Computed values

- gaseous ZnF(OH): PBE0-D3(BJ) Zn-F bond distance, center to ligand 1.725 Å, Zn-O bond distance, center to ligand 1.748 Å, q(Zn) of the central atom, IAO 1.48 e, q(Zn) of the central atom from Bader analysis 1.29 e